Within r2SCAN meta-GGA, HgPt2Se3 (P-3m1) is found to have a shear modulus of elasticity of 23 GPa and a tensile modulus of 61 GPa.

Within r2SCAN meta-GGA, Th4La2O11 (Cm, no. 8) is found to have a shear modulus of elasticity of 72 GPa and a tensile modulus of 188 GPa.

Within r2SCAN meta-GGA, Ca3LaNi2Co2N4 (P-4) is found to have a shear modulus of elasticity of 50 GPa and a tensile modulus of 131 GPa.

gamma-selenium dioxide was studied in r²SCAN+rVV10, where its shear modulus of elasticity equals 17 GPa and its tensile modulus equals 44 GPa.

Within r2SCAN meta-GGA, IrSrO4 (P21/c, no. 14) is found to have a shear modulus of elasticity of 30 GPa and a tensile modulus of 76 GPa.

HgSnSe (Cmme) was studied in r²SCAN+rVV10, where its shear modulus of elasticity equals 11 GPa and its tensile modulus equals 30 GPa.

V4MnO5 (Cmcm, no. 63) was studied in r²SCAN+U, where its shear modulus of elasticity equals 91 GPa and its tensile modulus equals 234 GPa.

Within r²SCAN+U, MnSrO2 (P3m1, no. 156) is found to have a shear modulus of elasticity of 32 GPa and a tensile modulus of 87 GPa.

Th2Cu2O7 (Fd-3m, no. 227) was studied in r²SCAN+U, where its shear modulus of elasticity equals 71 GPa and its tensile modulus equals 186 GPa.

Within r²SCAN+D4, bismuth diselenide (C2/m, no. 12) is found to have a shear modulus of elasticity of 8 GPa and a tensile modulus of 21 GPa.

Within r2SCAN meta-GGA, Os2V2H3 (Pbam, no. 55) is found to have a shear modulus of elasticity of 175 GPa and a tensile modulus of 439 GPa.

SnCo4Sc2Ge (P4/mmm, no. 123) was studied in DFT (PBEsol), where its shear modulus of elasticity equals 83 GPa and its tensile modulus equals 213 GPa.

YAlB4 (Cmmm) was studied in r2SCAN meta-GGA, where its shear modulus of elasticity equals 159 GPa and its tensile modulus equals 369 GPa.

Ti5Co5Sn2C3 (I4/mmm) was studied in r2SCAN meta-GGA, where its shear modulus of elasticity equals 117 GPa and its tensile modulus equals 293 GPa.

Cu4MgY (P63mc, no. 186) was studied in r2SCAN meta-GGA, where its shear modulus of elasticity equals 45 GPa and its tensile modulus equals 118 GPa.

AuLi2F6 (P42/mnm, no. 136) was studied in r2SCAN meta-GGA, where its shear modulus of elasticity equals 17 GPa and its tensile modulus equals 46 GPa.

Y2VMnC3 (C2/m) was studied in r2SCAN meta-GGA, where its shear modulus of elasticity equals 93 GPa and its tensile modulus equals 225 GPa.

VNbO5 (I-4, no. 82) was studied in r2SCAN meta-GGA, where its shear modulus of elasticity equals 30 GPa and its tensile modulus equals 74 GPa.

Within r²SCAN+rVV10, cubic strontium fluoride (Fm-3m, no. 225) is found to have a shear modulus of elasticity of 36 GPa and a tensile modulus of 94 GPa. Measurements on it find a shear modulus of 34.6 GPa (fluorite, single crystal) and a Young's modulus of 89 GPa.

Within r2SCAN meta-GGA, Ga2Mg2AgNOF12 (Cm, no. 8) is found to have a shear modulus of elasticity of 35 GPa and a tensile modulus of 88 GPa.

Ni3(PO4)2 (Cmce) was studied in r²SCAN+U, where its shear modulus of elasticity equals 88 GPa and its tensile modulus equals 225 GPa.

Within r²SCAN+U, TcMnO3 (R-3, no. 148) is found to have a shear modulus of elasticity of 61 GPa and a tensile modulus of 162 GPa.

Co2Fe3 (R-3m, no. 166) was studied in r2SCAN meta-GGA, where its shear modulus of elasticity equals 108 GPa and its tensile modulus equals 272 GPa.

Within r2SCAN meta-GGA, Hf2SiAs3 (P-4m2, no. 115) is found to have a shear modulus of elasticity of 61 GPa and a tensile modulus of 157 GPa.